Simulation summary

Ba3In(BO3)3(10-11) slab [R-3, rhombohedral], outermost layer half a layer of InO2, subsurface 2 O, from the bulk band edges by HSE06 → electron affinity 1.6 eV
Ag2GeTe2Se(110) slab [Cmc2_1, orthorhombic], outermost layer GeTeSe, subsurface Ag, from the bulk band edges by HSE06 → electron affinity 4.9 eV
HgCd2SeS2(310) slab [Cmc2_1, orthorhombic], outermost layer HgCd2SeS2, subsurface HgCd2SeS2, from the bulk band edges by r2SCAN+rVV10 → electron affinity 5.2 eV
Zn2MoO4(SeO3) [P2_1, monoclinic], (001) surface plane, outermost layer OSe, subsurface 2 O, from the bulk band edges by r2SCAN → electron affinity 3.4 eV
ordered CuIn0.5Al0.5S2(101) slab [I-4, tetragonal], outermost layer S, subsurface In, S and Al, from the bulk band edges by r2SCAN → electron affinity 4.3 eV
calcium magnesium boride (CaMgB14) [Imma, orthorhombic], (010) surface plane, outermost layer B, subsurface B and 3 B, from the bulk band edges by HSE06 → electron affinity 3.3 eV
Ag2GaAlS4 [I-4], (102) surface, ending in S over Ag2GaAlS2, from the bulk band edges by HSE06 → electron affinity 4.0 eV
InSb2S4Cl [C2/m], (001) surface, ending in SbS over S, from the bulk band edges by r2SCAN+rVV10 → electron affinity 3.8 eV
T2-MgAl2C2(10-11) slab, outermost layer Al, subsurface C, from the bulk band edges by r2SCAN → electron affinity 1.5 eV
marcasite-type ruthenium diphosphide(110) slab [Pnnm, orthorhombic], outermost layer P, subsurface P and 2 Ru, from the bulk band edges by HSE06 → electron affinity 5.0 eV
C20H12FeN8Pd(-111) slab [P-1, triclinic], outermost layer H, subsurface H (out of CH), half a layer of N, half a layer of C, C, half a layer of N, C (out of CH), CH2 and C, from the bulk band edges by r2SCAN+rVV10 → electron affinity 3.3 eV
C2H3CuN4S(001) slab [P2_1/c, monoclinic], outermost layer half a layer of N, subsurface H, from the bulk band edges by r2SCAN+rVV10 → electron affinity 3.4 eV
BaNi(SO4)2(110) slab [C2/m, monoclinic], outermost layer O, subsurface S, O and 2 O, from the bulk band edges by HSE06 → electron affinity 4.2 eV
ordered Ba0.5Ca0.5Ga2O4(110) slab [Imm2, orthorhombic], outermost layer O, subsurface GaO, from the bulk band edges by HSE06 → electron affinity 3.1 eV
C16H14N2O4Pb [C2/c], (110) surface, ending in half a plane of H over H, from the bulk band edges by HSE06 → electron affinity 2.4 eV
Zn3Mo2O9 [P21/m], (001) surface, ending in O over O and Mo, from the bulk band edges by r2SCAN → electron affinity 4.8 eV
C2H10Ga2Ge4N2O12 [P-1], (1-20) surface, ending in 2 O over 2 H, from the bulk band edges by r2SCAN+rVV10 → electron affinity 3.2 eV
copper chromium disulfide(11-20) slab [R3m, rhombohedral], outermost layer CuCrS2, subsurface CuCrS2, from the bulk band edges by HSE06 → electron affinity 4.3 eV
ordered Ba0.5Ca0.5As(10-11) slab [P-6m2, hexagonal], outermost layer half a layer of As, subsurface Ba, from the bulk band edges by HSE06 → electron affinity 3.2 eV
SrCaYBiO6 [P-1], (001) surface, ending in SrCaO2 over O, from the bulk band edges by r2SCAN → electron affinity 2.3 eV
copper magnesium zinc fluoride (CuMgZnF6) [P4_2nm, tetragonal], (101) surface plane, outermost layer F, subsurface Cu, F and F, from the bulk band edges by HSE06 → electron affinity 3.9 eV
calcium nickel oxide (Ca4NiO6) [R-3c, rhombohedral], (10-11) surface plane, outermost layer O, subsurface 2 Ca, from the bulk band edges by r2SCAN+U → electron affinity 2.4 eV
SBT(010) slab [Aea2, orthorhombic], outermost layer half a layer of O, subsurface Bi, from the bulk band edges by HSE06 → electron affinity 3.0 eV [lab value: SrBi2Ta2O9 (Cmc21): electron affinity 3.4 eV (film, XPS)]
Cu2CdSiSe4(120) slab [Pmn2_1, orthorhombic], outermost layer CuSe, subsurface CdSe and Se, from the bulk band edges by r2SCAN → electron affinity 4.1 eV